Computed values

1. MgNi6Si6 in P6/mmm: r2SCAN (remark: has imaginary modes) phonon ω_min (imaginary modes negative) -100 cm^-1, frequency of the highest phonon mode 509 cm^-1
2. SbSI in #62: r2SCAN+rVV10 (remark: has imaginary modes) phonon ω_min (imaginary modes negative) -9 cm^-1, frequency of the highest phonon mode 326 cm^-1, highest zone-center longitudinal optical phonon frequency 326 cm^-1